Simulation summary

Task: estimate the r2SCAN result for Sc2Ir3Si4 (space group Cmce).
Answer: ħω_p 3.35 eV, root-mean-square Fermi velocity 4.23 ×10⁵ m/s, bulk resistivity × electron mean free path 21.2 ×10⁻¹⁶ Ω m², smallest principal plasma frequency 2.93 eV, largest principal plasma frequency 3.97 eV and product of resistivity and electron mean free path along the most favourable axis 17.1 ×10⁻¹⁶ Ω m²

Q: What does r2SCAN give for Hf2Mn5B4 (space group Fmmm)?
A: The ħω_p is 2.46 eV, the root-mean-square Fermi velocity is 2.30 ×10⁵ m/s, the bulk resistivity × electron mean free path is 21.1 ×10⁻¹⁶ Ω m², the smallest principal plasma frequency is 1.80 eV, the largest principal plasma frequency is 3.20 eV and the product of resistivity and electron mean free path along the most favourable axis is 14.1 ×10⁻¹⁶ Ω m².